Computed values

## SrMgGe3 in Cmcm, (001) surface, 8.1 Å film
LDA results
density of states within about 0.2 eV of the Fermi energy: 0.328 states/eV per atom